{"formula": "barium peroxide", "sg": "Immm", "case": "neutral V_Ba center, under -1.6% of biaxial strain in the (100) plane, 24-atom cell, O-rich", "xc": "SevenNet-0 (machine-learned potential)", "ΔEf [eV]": -0.19}
{"formula": "SnSSe", "sg": "P3m1", "case": "neutral Se vacancy (site 1 of 4), 36-atom cell, from the pure elements", "xc": "vdW-DF", "remark": "doubtful: it includes the strain energy of another functional's geometry", "ΔEf [eV]": 0.75}
{"formula": "ordered Si₂.₅Ge₀.₅C₂", "sg": "Cm", "case": "neutral V_C center (site 2 of 2), 30-atom cell, from the pure elements", "xc": "PBE+D3(BJ)", "remark": "doubtful: it includes the strain energy of another functional's geometry", "ΔEf [eV]": 3.41}
{"formula": "HfSiO4", "sg": "Cmmm", "case": "neutral O vacancy (next to 1 Hf and 2 Si), 24-atom cell, from the pure elements", "xc": "DFT-PBEsol", "ΔEf [eV]": 5.26}
{"formula": "TiReSi", "sg": "P6̄2m", "case": "neutral V_Si center (6-fold site), 27-atom cell, from the pure elements", "xc": "PET-OMat-S (machine-learned potential)", "ΔEf [eV]": 3.45}
{"formula": "Pb₆S₅Se", "sg": "P2/m", "case": "neutral Se_S center (site 3 of 3), 24-atom cell, from the pure elements", "xc": "DFT (LDA)", "ΔEf [eV]": 0.21}
{"formula": "C54 TiSi2", "sg": "Fddd", "case": "neutral Si vacancy, 36-atom cell, Ti-rich", "xc": "DFT-PBE", "remark": "doubtful: it includes the strain energy of another functional's geometry", "ΔEf [eV]": 1.65}
{"formula": "WMo₂VS₈", "sg": "Cm", "case": "neutral v_Mo center (site 1 of 2), 24-atom cell, from the pure elements", "xc": "SevenNet-l3i5 (machine-learned potential)", "remark": "doubtful: it includes the strain energy of another functional's geometry", "ΔEf [eV]": 4.81}
{"formula": "TaSi₃C₄", "sg": "P3m1", "case": "neutral V_Ta center, 32-atom cell, from the pure elements", "xc": "AM05", "remark": "doubtful: it includes the strain energy of another functional's geometry", "ΔEf [eV]": 3.87}
{"formula": "ordered AgCl₀.₅Br₀.₅", "sg": "R3̄m", "case": "neutral V_Cl center, under -1.5% of biaxial strain in the (0001) plane ({111} on the underlying cubic axes), 28-atom cell, from the pure elements", "xc": "PET-OMAD-S (machine-learned potential)", "ΔEf [eV]": 2.53}
{"formula": "Ga3N2P", "sg": "P3m1", "case": "neutral N vacancy (site 1 of 4), 36-atom cell, from the pure elements", "xc": "DFT-PBE", "remark": "doubtful: it includes the strain energy of another functional's geometry", "ΔEf [eV]": 1.61}
{"formula": "rhombohedral graphite (carbon)", "sg": "R3̄m", "case": "neutral V_C center, 32-atom cell, from the pure elements", "xc": "rev-vdW-DF2", "ΔEf [eV]": 7.93, "measured": "C (graphite, P63/mmc): vacancy formation energy 7 eV"}
{"formula": "laitakarite (Bi4Se3)", "sg": "R-3m", "case": "neutral Se vacancy (6-fold site), 28-atom cell, Se-rich", "xc": "PBE+D3", "remark": "doubtful: it includes the strain energy of another functional's geometry", "ΔEf [eV]": 2.01}
{"formula": "SrMg₂CS", "sg": "P3m1", "case": "neutral V_S center, 30-atom cell, from the pure elements", "xc": "DFT-PBEsol", "ΔEf [eV]": 4.05}
{"formula": "zinc-blende CdTe", "sg": "F-43m", "case": "neutral Cd-on-Te antisite, 32-atom cell, Te-rich", "xc": "MACE-MPA-0 (machine-learned potential)", "ΔEf [eV]": 3.35}
{"formula": "CsCl-type TiZn", "case": "neutral V_Zn center, 32-atom cell, Zn-rich", "xc": "MACE-MPA-0 (machine-learned potential)", "ΔEf [eV]": 1.85}